Computed values

formula & space group & case & theory & remark & result \\
\hline
threefold-coordinated Ge atom bonded to two Ge and one O, close to the Al$_{2}$O$_{3}$/Ge(001) interface & - & 0.9 Å into the Ge from interface 1, the upper (001) face of Ge against Al2O3, total charge -1, reaction: Ge-H + H in a bond of the channel → bare Ge + H2 & HSE06 & one path at one site in one model; the reactants have a lower arrangement; not checked against measurements & forward reaction barrier 0.57 eV; E$_{FS}$ − E$_{IS}$ -1.03 eV \\
amorphous Ta3N5 & - & one N2 molecule, at one cell's lowest site, centred 2.44 Å from the nearest atom of the undisturbed glass, closest contact N to Ta 2.23 Å & PBE0-D3(BJ) on r2SCAN+rVV10 geometries & not checked against measurements; a learned potential made the glass; bonds of the glass change; for the intact gas, which may also react with the glass & E$_{sol}$ (vs. free gas, < 0 if bound) 1.76 eV \\
the aqueous cleavage of the Si-Si bond of SiH(SiH3)2-SiH3 (a cluster model of silicon) by HF2⁻ & - & 1 further explicit water, etchant at 1 mol/L, associative path & LC-ωPBE-D3(BJ)/SMD//B3LYP-D4 & this method missed its lab check; the change with temperature is unreliable; rough, as its top isn't a saddle; with so few waters the barrier may be far off & log10 of the per-bond transition state theory rate in s⁻¹ at 80 °C in 1 M etchant -9.1 \\
cubic Sc2O3 & Ia-3 & F on O's site next to N on O's site, charge 0, C1 symmetry, local vibrational mode: the only one, mainly a stretch of Sc-N & HSE06 at r2SCAN's lattice & its lab check passed, but had no case like this; may lie within the host's longitudinal optical band & harmonic vibrational frequency 741 1/cm \\
fragmentation of surface-bound SiH$_{3}$CH$_{3}$ into CH$_{3}$ and SiH$_{3}$ adsorbates on Si-terminated NbSi$_{2}$(10-12) after preadsorption of 5.2 × 10¹⁴ I atoms/cm² & - & slab cell with a surface area of 1.53 nm² & RPBE//rev-vdW-DF2 & the surface itself rearranges; the layer rearranges into a higher form than its reference, and a lower one may exist; a lower path, on which other bonds change too, may exist & energy of the activated complex relative to the reactant in the gas phase 2.54 eV \\
oxygen-vacancy–chlorine complex near the interface of o-HfO$_{2}$(100) grown on a-SiO$_{2}$ & - & 0.7 Å from interface 1, on the orthorhombic HfO$_{2}$ side & HISS & one site in one model; a lower state of another sort isn't counted; not checked against measurements & passivation reaction energy (negative if exothermic) exchanging atoms with Cl$_{2}$ molecules, Fermi level at mid-gap of orthorhombic HfO$_{2}$ -0.50 eV; passivation reaction energy (negative if exothermic) from HCl, releasing 1/2 H2 (Fermi level at mid-gap of orthorhombic HfO2) 0.52 eV \\
wurtzite GaN & P6$_{3}$mc, No. 186 & B$_{\mathrm{Ga}}$-Be$_{\mathrm{Ga}}$, charge 0, spin 1/2, about Cs symmetry, nucleus: Ga with 4 N at 1.94 to 2.00 Å, 2.81 Å from the atom with the most spin & DD-PBE0 on HSE06 geometries & - & ⁶⁹Ga quadrupolar coupling constant C$_{Q}$ -7.48 MHz; spin density integrated over the atom's Voronoi cell -0.002 electrons \\
a 4-atom Pd cluster on bare RuO2(110) & - & lowest form found, unreacted with the surface & r2SCAN+rVV10 & this method missed its lab check; the slab's magnetism may be an artefact; this method wrongly makes the bulk metal magnetic & energy per atom relative to the bulk metal 1.13 eV \\
diamond-cubic Ge & Fd-3m & vanadium (V, which isn't a vacancy) on Ge's site, at the measured lattice, charge -1, spin 1, about Td symmetry, nucleus: Ge with 4 Ge at 2.44 to 2.45 Å, 4.02 Å from the atom with the most spin, mean of 12 alike & DD-PBE0 on HSE06 geometries & - & spin density integrated over the atom's Voronoi cell 0.001 electrons \\
O(Hf)2 dangling-bond defect near the a-HfO$_{2}$/ML-WS$_{2}$ interface & - & 1.2 Å into the amorphous HfO2 from interface 1, total charge 0, reaction: O-H + H′2 → O-H′ + HH′ & r2SCAN+rVV10 & one path at one site in one model; not checked against measurements & forward reaction barrier 1.30 eV; reverse activation energy 1.30 eV; E$_{FS}$ − E$_{IS}$ 0.00 eV \\
normally bonded Si-Si pair near the interface between SiO$_{2}$ and the (001) face of Si$_{0.75}$Ge$_{0.25}$ constrained to the Si in-plane lattice parameter & - & 1.5 Å into the Si0.75Ge0.25 from interface 1, total charge 0, reaction: Si-Si + HF → Si-F + H-Si & r2SCAN & one path at one site in one model; only H's modes are counted; not checked against measurements & zero-point energy correction to the forward activation energy, with hydrogen -0.088 eV; zero-point energy contribution to the forward reaction barrier for deuterium -0.062 eV; zero-point shift of the backward barrier, protium -0.095 eV; zero-point contribution to the barrier of the back reaction with deuterium -0.067 eV; change in reaction energy due to zero-point energy, for hydrogen 0.007 eV; ZPE correction to ΔE$_{rxn}$ with D in place of H 0.005 eV \\
cubic Si & Fd-3m, No. 227 & Si-site Hf impurity at the 30-degree Shockley partial dislocation, Burgers vector 1/6⟨112⟩, line along ⟨110⟩, glide plane (111), core structure: glide set, with its core atoms paired along the line, one defect per 15.4 Å of line & HSE06 on r2SCAN geometries & not checked against measurements & ground-state charge of the core-segregated defect with E$_{F}$ at the middle of the band gap 0.00 e; equilibrium charge state q in the bulk for E$_{F}$ = E$_{VBM}$ + E$_{g}$/2 0.00 e \\